First-principles data

Ni5Cu (P-6m2) | DFT (r2SCAN) | N(E) within ~0.2 eV of E_F: 1.222 states/eV per atom | spin polarization ratio near the Fermi energy: -75.98 % | largest on-site spin moment: 0.770 μB
C14H12Br4 (P-1), under 0.5 GPa | PBEsol0 | calculated direct gap E_g,dir: 4.324 eV